Calculations on an O atom (neighbours Ga at 1.82 Å (which has 4 O), In at 2.11 Å (5 O), In at 2.12 Å (4 O); 2.46 Å from the defect) at an O vacancy holding one H (charge 0; as H on metal; the missing O was bonded to 1 In, 1 Ga and 1 Zn; nearest metals Zn at 1.7 Å, In at 2.1 Å, Ga at 2.5 Å, Zn at 3.2 Å and Zn at 3.5 Å) in amorphous InGaZnO4 (cooled at 270 K/ps) with HSE06 on r2SCAN geometries (remark: not checked against measurements; a learned potential made the glass; this form is never the stable one in HSE06) yield a ¹⁷O Fermi contact term of -40.9 MHz, a principal value of A(¹⁷O) with the smallest magnitude of -30.2 MHz, a ¹⁷O hyperfine principal value (intermediate in magnitude) of -30.4 MHz and an oxygen-17 principal hyperfine parameter A of largest magnitude of -62.1 MHz.